formula & symmetry & system & method & computed band gap [eV] \\
\hline
TaRh3 & P63/mmc & (0001) surface, 13.3 Å film & r2SCAN+D3(BJ) & 0.00 \\
(100) BaZn$_{2}$Al$_{5}$ surface & No. 71 & 6.3 Å slab & hybrid DFT (HSE06) & 0.00 \\